DFT results

r2SCAN meta-GGA run on SiO2 on (001)-oriented Si (structure model 3), Si dangling bond (backed by three Si, a model of the Pb1 centre) near the interface, 1.1 Å into the Si from interface 1 (remark: one site in one model; shallow levels aren't counted) finished: Fermi-level-independent charge state within the band gap of Si = 0.00 e